| Compound | System | Method | Remark | Energy of dissociation at 0 K [eV] |
|---|---|---|---|---|
| gas-phase dissociation Ta(OEt)3⁺ → Ta(OEt)2⁺ + OEt | - | ωB97M-V//ωB97X-D3(BJ) | not checked against measurements; a ground state's spin is unsure; spin-contaminated; a structure keeps a stray imaginary mode | 5.61 |
| the gas-phase dissociation MoCp2(OH)2⁻ (rearranged) → MoCp(OH)2 + Cp⁻ | - | ωB97M-V//ωB97X-D3(BJ) | not checked against measurements; a ground state's spin is unsure | 1.29 |
| the gas-phase dissociation HfF2Cl2⁺ → HfF2Cl + Cl⁺ | - | ωB97M-V//ωB97X-D3(BJ) | not checked against measurements | 6.71 |
| gas-phase dissociation Fe(OH)(Me-amd)⁻ (rearranged) → Fe(Me-amd)⁻ + OH | Me-amd: N,N'-dimethylacetamidinato | ωB97M-V//ωB97X-D3(BJ) | not checked against measurements | 4.55 |
| GeH2(C2H4)⁺ → GeH(C2H4)⁺ + H (gas phase) | - | ωB97M-V//ωB97X-D3(BJ) | not checked against measurements | 1.87 |
| gas-phase dissociation InMe2Cl⁺ → InMeCl + CH3⁺ | - | ωB97M-V//ωB97X-D3(BJ) | not checked against measurements | 3.48 |
| gas-phase dissociation SiF3(OMe)⁻ → SiF2(OMe)⁻ + F | - | ωB97M-V//ωB97X-D3(BJ) | not checked against measurements; the ion is at best metastable | 4.11 |
| PBr2⁺ → PBr⁺ + Br (gas phase) | - | ωB97M-V//ωB97X-D3(BJ) | not checked against measurements | 3.16 |
| gas-phase dissociation MoO2(NEt2)⁺ → MoO(NEt2) + O⁺ | - | ωB97M-V//ωB97X-D3(BJ) | not checked against measurements | 12.34 |
| loss of I⁻ from gaseous SrI⁻ leaving a neutral Sr atom | - | ωB97M-V//ωB97X-D3(BJ) | not checked against measurements | 1.09 |
| gas-phase NH2 elimination from TiCl2(NH2)2⁻ yielding TiCl2(NH2)⁻ | - | ωB97M-V//ωB97X-D3(BJ) | not checked against measurements; unsure, as CCSD(T) disagrees | 3.71 |
| gas-phase dissociation SeMe(vinyl)⁺ → Se(vinyl)⁺ (rearranged) + CH3 | - | ωB97M-V//ωB97X-D3(BJ) | not checked against measurements; a ground state's spin is unsure | 3.11 |
| gas-phase fragmentation of SnH2Br⁺ to H⁺ and neutral SnHBr | - | ωB97M-V//ωB97X-D3(BJ) | not checked against measurements | 7.35 |
| gas-phase dissociation Sn(SiMe3)Cl3⁺ → SnCl3 + SiMe3⁺ | - | ωB97M-V//ωB97X-D3(BJ) | not checked against measurements | 0.18 |
| gas-phase dissociation WO2(OH)(OtBu)⁺ → WO2(OH) + OtBu⁺ (rearranged) | - | ωB97M-V//ωB97X-D3(BJ) | not checked against measurements | 0.70 |
| C2F4⁺ → C2F3⁺ + F (gas phase) | parent molecule: tetrafluoroethylene | ωB97M-V//ωB97X-D3(BJ) | not checked against measurements; a ground state's spin is unsure | 5.60 |